| formula | symmetry | system | experiment | method | remark | result |
|---|---|---|---|---|---|---|
| MoO2Cl2 adsorbed on hydroxylated monoclinic HfO2(-111), with 2.3 terminal OH and 2.3 bridging OH per nm² | - | coverage 0.76 per nm², intact | - | rev-vdW-DF2//r2SCAN+rVV10 | not checked against measurements | adsorption energy (negative if bound) -1.90 eV |
| amorphous Ga-Zn-O with Ga:Zn = 1:2 | - | H on metal at an O vacancy holding two H (charge 0) | - | HSE06 on r2SCAN geometries | such values missed their lab check, which had only other elements; a learned potential made the glass; some sites include a lasting rearrangement of the glass | size of the quadrupole coupling C_Q of ²H (mean over 4 sites) 0.065 MHz; size of the quadrupole coupling C_Q of ²H (lowest of 4 sites) 0.044 MHz; size of the quadrupole coupling C_Q of ²H (highest of 4 sites) 0.103 MHz; scatter (1σ) of the size of the quadrupole coupling C_Q of ²H (over 4 sites) 0.026 MHz |
| regular C-C bond with added 2 H near the interface of SiO2 on the polar faces of 4H-SiC (model 4) | - | 1.1 Å from the SiO2/4H-SiC(0001) Si-face interface (interface 1), on the 4H-SiC side | - | HISS | one site in one model; one charge is only metastable; the passivant doesn't stay bonded at the defect; the defect moves or rebonds away from this site; the same calculation in HSE06 missed its lab check | transition level above valence band of 4H-SiC (+4/+2) -0.73 eV; transition level above valence band of 4H-SiC (+3/+2) -1.87 eV |
| InGaZnO4 quenched into the amorphous state at 270 K ps⁻¹ | - | O atom (bonded to 4 In at 2.15 to 2.21 Å), quenched structure 8, no defects | - | LAK on r2SCAN geometries | such values missed their lab check; a learned potential made the glass | quadrupole coupling C_Q of ¹⁷O -1.61 MHz |
| Si(111), with one H on each top Si atom | - | etch step (*Si)SiHF2 → *SiH + SiF2(g) (SiF2 leaving), 1.15 nm² cell | - | ωB97M-V//r2SCAN+rVV10 | not checked against measurements | reaction energy (to the adsorbed products, before desorption) 1.35 eV |
| m-Hf0.5Zr0.5O2 (111) slab in vacuum (P21/c, 2 cation layers) | - | 4 H2O adsorbed on each side of the slab per 49 Å² cell, alternating Hf and Zr cation planes | - | r2SCAN+rVV10 | not checked against measurements; sensitive to the arrangement of H | mean cation Bader charge in cation layer 1 (counted from the face with the higher vacuum level) 2.67 e; mean cation Bader charge in cation layer 2 (counted from the face with the higher vacuum level) 2.67 e |
| (101) surface of α-cristobalite SiO2 with a single-silanol density of 4.9 nm⁻² | - | S atom (in CH3O3S; bonded to 3 O and C) of the adsorbed product of the step OH* + MeSO3H → O3SMe* + H2O, θ = 0.61 nm⁻² | - | r2SCAN on r2SCAN+rVV10 geometries | the product may have lower forms | Bader charge of S (ground state) 3.16 e; Bader charge of S (with the core hole, counting its charge) 2.37 e; adsorbate's gain of Bader electrons with the core hole (which overstates the charge transfer) 0.11 |
| bixbyite In2O3 | - | point defect Mg_In, 24d Wyckoff site with 6 oxygen neighbors, average site–O distance 2.19 Å | - | r2SCAN | - | unpaired electrons (charge 0) 1; unpaired electrons (charge -1) 0.0 |
| amorphous HfF4 | - | reaction Hf(hfac)* + F* + Hhfac(g) → Hf(hfac)2* + HF(g) at a top Hf atom (originally bonded to 6 F), 1.39 nm² cell | - | rev-vdW-DF2//r2SCAN+rVV10 | not checked against measurements; a state may be metastable; one site of one small amorphous model | reaction energy of the ligand's uptake 0.07 eV |
| gas-phase ion-pair formation e⁻ + SnCl2(OtBu) → SnCl2⁻ + OtBu⁺ (rearranged) + e⁻ | - | - | - | PBE0-D3(BJ)//ωB97X-D3(BJ) | not checked against measurements | thermochemical threshold energy at 0 K 5.67 eV |
| surface reaction BH2N(C(CH3)(NCH3))(CH3)(ads) → Me-amd(ads) + BH2(ads) on Ru(10-11) | - | Me-amd: N,N'-dimethylacetamidinate | - | r2SCAN+rVV10//rev-vdW-DF2 | the same calculation in rev-vdW-DF2 missed its lab check | activation barrier from the adsorbed reactant 1.16 eV; energy of the transition state relative to the gas-phase reactant -3.16 eV |
| Si0.5Ge0.5(100)-(2×1), with one H on each dimer atom, then modified (H replaced by F: 6.5 per nm²) | - | recoil ejection of SiF3 from the surface, 1.22 nm² cell, 0 K, initial velocity along the outward normal given to the whole SiF3 unit, which is anchored by 1 Si-Ge bond and whose Si sits 0.98 Å below the top atom | - | r2SCAN | - | length of its Si-Ge bond to the surface (before the kick) 2.37 Å; mean Si-F bond length within the group (before the kick) 1.58 Å; total Bader charge of the group (before the kick) 0.04 e |
| monoclinic ZrO2 | P21/c | N on O's site, charge +4, at a 3-fold site of O, C1 symmetry, local vibrational mode: the 2nd highest of 2, an asymmetric O-N-O stretch | - | r2SCAN | its lab check passed, but had no case like this | harmonic wavenumber 931 cm-1; harmonic wavenumber (¹⁵N in place of ¹⁴N at the defect's N) 912 cm-1 |
| B2 AlCo | - | - | formation enthalpy -113 kJ/mol | optB88-vdW//rev-vdW-DF2 in VASP | - | energy of formation -0.61 eV per atom |
| gas-phase reaction BBr3(AsH3) → BBr3 + AsH3 | - | - | - | ωB97M-V//PBE0-D3(BJ) | this method missed its lab check | bond dissociation enthalpy at 298 K 9.7 kJ/mol; Gibbs energy of reaction at 298 K and 1 bar -35 kJ/mol; Gibbs energy of reaction at 500 K and 1 bar -66 kJ/mol; Gibbs energy of reaction at 700 K and 1 bar -97 kJ/mol |
| α-Al2O3 | - | V_O–N_O complex, charge 0, spin 1/2, about C1 symmetry, nucleus: O with 4 Al at 1.85 to 1.98 Å, 1.85 Å from the atom with the most spin | - | r2SCAN on HSE06 geometries | in a test radical the isotropic part was over 25% off the all-electron value | isotropic ¹⁷O hyperfine coupling a -16.2 MHz; axial ¹⁷O hyperfine coupling b (A∥ = a + 2b) -3.46 MHz |
| pseudomorphic Nb on clean TaC(100) | - | - | - | PBEsol | the same calculation in r2SCAN+rVV10 missed its lab check on wetting; a stack has a lower form in a 2×2 cell; a layer relaxed to another structure in this method | energy per atom to add monolayer 2 from the unstrained bulk metal 0.20 eV; energy per atom to add monolayer 3 from the unstrained bulk metal -0.31 eV |
| the aqueous reaction H3PO4 + Ga(OH)2(PH2)(H2O) → P(O)(OH)2(OGa(OH)2(H2O)) + PH3 | - | undissociated molecules at 1 mol/L in pure water, no explicit solvent | - | ωB97M-V/C-PCM//B3LYP-D4 | checked against only a few measurements | Gibbs energy of reaction at 25 °C -61.3 kJ/mol |
| Mo3Al8 | C2/m, No. 12 | Mo excess of 0.2 at.%, monoclinic cell setting with β = 101° | - | PBEsol + transition-state theory with r2SCAN vibrations | the same calculation in r2SCAN missed its lab check on diffusion in compounds; a lower path may exist | Arrhenius activation energy at 300 °C of the net-transport (not tracer) diffusivity of Mo (along a) 2.84 eV; log10 of the net-transport (not tracer) diffusivity of Mo in cm²/s at 100 °C (along a) -41.5; log10 of the net-transport (not tracer) diffusivity of Mo in cm²/s at 300 °C (along a) -28.1; log10 of the net-transport (not tracer) diffusivity of Mo in cm²/s at 400 °C (along a) -24.4 |
| AlRu | Pm-3m, No. 221 | under (110)[1-10] shear, all other stress components relaxed | - | r2SCAN | - | strain normal to the plane (at 1.4% shear strain) 0.0 %; strain normal to the plane (at 3.5% shear strain) 0.0 %; strain normal to the plane (at 7% shear strain) 0.2 %; strain normal to the plane (at 10.5% shear strain) 0.5 %; strain normal to the plane (at 14% shear strain) 0.9 %; strain normal to the plane (at 17.5% shear strain) 1.5 % |
| PSG with a 1:8 P:Si atomic ratio (modeled as Si32P4O74) | - | one Ne atom, at one supercell's bottleneck, ringed by 9 Si, 1 P and 10 O atoms and centred 2.15 Å from the nearest atom of the empty host, with a closest Ne–O contact of 2.46 Å | - | r2SCAN on r2SCAN+rVV10 geometries | not checked against measurements; the glass is a bond-switching model | barrier to permeation (highest point of the easiest path through the glass, relative to the free gas) 0.37 eV; barrier to diffusion (highest point of the easiest path through the glass, relative to the lowest site) 0.43 eV |
| antipolar orthorhombic (Pbca) ZrO2 with Gd on 6.25% of the cation sites and compensating vacancies on 1.56% of the O sites | - | clamped to the polar phase's (001) plane at -2% biaxial strain, in its own lowest orientation, one quasi-random Zr30Gd2O63 cell | - | r2SCAN | not checked against measurements | energy relative to the polar Pca21 film -34.1 meV per formula unit |
| CH2* → CH* + H* on Al/Ni-terminated NiAl(110) | - | - | - | optB88-vdW//rev-vdW-DF2 | the same calculation in rev-vdW-DF2 missed its lab check | activation barrier from the adsorbed reactant 0.34 eV |
| aqueous cleavage of the Si-N bond of Si(OH)2-NH in the ring Si(OH)2NH(SiH2NH)2 (a cluster model of silicon nitride) by F⁻ | - | 3 extra explicit H2O, [etchant] = 1 M, associative pathway | - | r2SCAN-D4/SMD//B3LYP-D4 | this method missed its lab check; the change with temperature is unreliable; ωB97M-V's Si-N barriers are far below those from measured etch rates | log10 of the Eyring rate per bond in s⁻¹ (80 °C, 1 mol/L of etchant) 3.2 |
| amorphous In-Ga-Zn-O (In:Ga:Zn = 1:2:1) | - | Ga atom (bonded to 4 O; 3.73 Å from the defect) at an O vacancy (charge 0; the missing O was bonded to 1 In, 2 Ga and 1 Zn; nearest metals In at 1.4 Å, Ga at 1.8 Å, Zn at 2.5 Å, Ga at 2.5 Å and Ga at 3.5 Å) | - | r2SCAN | not checked against measurements; a learned potential made the glass; with the core hole its sign may differ | initial-state Ga 1s binding-energy shift (relative to its element's mean in the defect-free film) -0.06 eV; initial-state Ga 1s binding-energy shift (relative to the same atom without the defect) 0.05 eV |
| bond cleavage in isolated GeF(OH)⁻ giving GeF⁻ + OH | - | - | - | ωB97M-V//ωB97X-D3(BJ) | not checked against measurements | dissociation energy at 0 K 4.04 eV |
| clean Mo(110) surface | - | surface Mo atom (bonded to 10 Mo, and to Cl and Ti of the adsorbate; 0.1 Å above the adsorbate-free surface's top heavy atom; one of 2 alike) beside the adsorbed product of the step TiCl2* → TiCl* + Cl* (earlier: TiCl4 dissociates at its bond to Cl, then the fragment gives Cl to the face), θ = 0.89 nm⁻² | - | RPBE ΔSCF on r2SCAN+rVV10 geometries | its lab check passed, but had no case like this; the product may have lower forms | core-level Mo 3d5/2 binding energy (from the Fermi level, calibrated to one measured line) 227.77 eV; core-level Mo 3d5/2 binding-energy shift (relative to the substrate's own line) -0.13 eV |
| LaIrSi-type PtBaAs | - | geometry optimized at the r²SCAN level | - | r2SCAN with spin–orbit coupling | without dispersion, so weakly bound layers or chains may lie too far apart | ballistic conductance per area (across the (001) plane) 0.0984 ×10¹⁵ S/m²; ballistic conductance per area (across the (110) plane) 0.0996 ×10¹⁵ S/m²; ballistic conductance per area (across the (111) plane) 0.101 ×10¹⁵ S/m² |
| AlSb | F-43m, No. 216 | point defect In_Al, uncharged | - | r2SCAN | - | distance from In to Sb (the 4 nearest Sb) 2.80 Å; stretching force constant between In and Sb (the 4 nearest Sb) 5.1 eV/Å² |
| N on the O sublattice at the 180° domain boundary on (100) in polar orthorhombic Hf0.5Zr0.5O2 (Pca2_1, No. 29) | - | with the tetragonal pattern reversed and the polar layers in register, cations ordered in planes that alternate along c, charge -1, defect at (0.25, 0.25, 0.25) of the non-polar parent's cell, 4-fold O site, one defect per 51 Å² of wall | - | HSE06 on r2SCAN+rVV10 geometries | not checked against measurements; uncorrected for its images' field, which can attract the wall | size of its energy difference between the two domains 0.004 eV |
| free-standing brookite TiO2(001) slab with 6 cation layers | - | indices based on a 9.2 × 5.4 × 5.1 Å unit cell, bare surfaces | - | PBEsol on r2SCAN+rVV10 geometries | not checked against measurements | surface energy (mean of both faces) 1.03 J/m²; magnitude of the difference between its faces' vacuum levels 0.00 eV |
| amorphous In-Ga-Zn oxide (In:Ga:Zn = 1:3:2) | - | O atom (bonded to 1 In and 2 Ga at 1.82 to 2.14 Å) (the lower in coupling of 2 such), defect-free, quenched sample 4 | - | r2SCAN | such values missed their lab check; a learned potential made the glass; the sign means little, as η is near 1 | quadrupole coupling C_Q of ¹⁷O 3.96 MHz; field-gradient asymmetry η 0.97 |